BiSc₂O₂ [I4/mmm], on the lattice of Y2BiO2 by AM05+U -> density of states within about 0.2 eV of the Fermi energy 0.157 states/eV per atom
In₄O₅Te [C2/m] by DFT (PBEsol) -> density of states within about 0.2 eV of the Fermi energy 0.084 states/eV per atom
Zn₂Ag₂ZrSr [P3̄m1] by DFT-LDA -> density of states within about 0.2 eV of the Fermi energy 0.647 states/eV per atom
Zn₅Sc [F4̄3m] by r2SCAN-L -> density of states within about 0.2 eV of the Fermi energy 0.440 states/eV per atom
Ti2InC [P63/mmc], -1.5% uniaxial strain along [0001] by DFT-LDA -> density of states within about 0.2 eV of the Fermi energy 0.305 states/eV per atom, strain energy 2.750 meV per atom, stress along the uniaxial loading direction (positive for tension) -3.935 GPa
hexagonal Sb₂Te [P3̄m1], +1.6% uniaxial strain along [1-100], other dimensions held by vdW-DF -> density of states within about 0.2 eV of the Fermi energy 0.078 states/eV per atom, strain energy 1.995 meV per atom, stress along the uniaxial loading direction (positive for tension) 0.914 GPa
NiV [Pm-3m] by HSE06 hybrid DFT -> density of states within about 0.2 eV of the Fermi energy 0.394 states/eV per atom, degree of spin polarisation around E_F 98.73 %, highest spin magnetic moment among all atomic sites 1.808 μ_B
ZrTi₄N₄ [I4/m], -1.5% biaxial strain in the (001) plane by HSE06 hybrid DFT -> density of states within about 0.2 eV of the Fermi energy 0.369 states/eV per atom, strain energy 7.861 meV per atom, avg. in-plane stress (+ = tension) -8.148 GPa